With PBEsol at r2SCAN's lattice, we obtain for P on Ge's site next to a vacancy of Si in zinc-blende SiGe (F-43m) (an ordered alloy, charge -1, C3v symmetry) (remark: the ground state's spin is unsure; another spin is lower in r2SCAN) a mean distance from P to 3 Si neighbours (for the defect's P, 64-site cell, one k-point) of 2.313 Å.